Within DFT (PBEsol), the neutral Hg vacancy (site 1 of 2) in Cd2Hg2MgTe5 (#8) (30-atom cell) is found to have a calculated width of the largest electronic gap close to EF of 0.552 eV and a calculated energy gap between occupied and unoccupied states of 0.000 eV. The (101) surface of Ta4CoP (P4/mcc) (5.7 Å film) was studied in DFT (PBEsol), where its density of states within about 0.2 eV of the Fermi energy equals 0.970 states/eV per atom. Hg substituting for Zn in chalcopyrite As2SiZn (1 in 16) was studied in DFT (r2SCAN), where its unit cell dimension a equals 5.623 Å, its c-axis lattice parameter equals 10.94 Å, its avg. dopant–NN distance (4 neighbors) equals 2.595 Å and its change in cell volume per atom equals 0.726 %. BiHfV (#139) was studied in DFT (PBEsol) (remark: doubtful: the cell and its end members may not have kept one structure), where its mixing enthalpy with respect to I4/mmm V2Bi and I4/mmm Hf2Bi equals -14.78 meV per atom. Hf4S3Se5 (#6) was studied in GLLB-SC, where its calculated E_gap equals 1.17 eV. The (11-20) surface of BaSbAs (P3m1) (14.4 Å film) was studied in hybrid DFT (HSE06), where its density of states within about 0.2 eV of the Fermi energy equals 0.368 states/eV per atom. Within vdW-DF-C09, MgLaYAg (P4mm) is found to have a calculated E_gap of 0.00 eV. Within vdW-DF-C09, a neutral Zn-on-Sc antisite (8-fold site) in Sc4Zn3Al (R-3m) (32-atom cell, from the pure elements) (remark: doubtful: it includes the strain energy of another functional's geometry) is found to have a defect formation enthalpy ΔHf of 1.01 eV. Al4CuInO8 (#216) was studied in hybrid DFT (HSE06), where its calculated energy gap between occupied and unoccupied states equals 1.630 eV. Within hybrid DFT (HSE06), Si substituting for Ga (site 2 of 7) in InGa7P5As3 (Pm) (1 in 28) is found to have a calculated width of the largest electronic gap close to EF of 1.522 eV and a calculated energy gap between occupied and unoccupied states of 0.000 eV. PtPd8 (I4/mmm) was studied in EAM (force field), where its softest optical mode frequency at q = 0 (negative if unstable) equals 101.2 cm-1. Within EAM (force field), Ag4Al3 (#166) is found to have a mean atomic volume of 16.8 Å3/atom. Within r2SCAN+SOC, the (100) surface of TiIn2 (Cmmm) (8.5 Å film) is found to have an E_surf of 1.01 J m-2. Within TASK, YTaO4 (I41/amd) is found to have an average electron effective mass of 1.05 m_0. Within SevenNet-l3i5 (machine-learned potential), a neutral Si vacancy (site 2 of 2) in NaPd3Si2 (Imm2) (36-atom cell, from the pure elements) is found to have a defect formation enthalpy ΔHf of 1.54 eV. Within r2SCAN-L, a (010)-oriented Mg2O3Zn surface (#65) (19.1 Å film) is found to have a CBM depth below vacuum of 2.49 eV.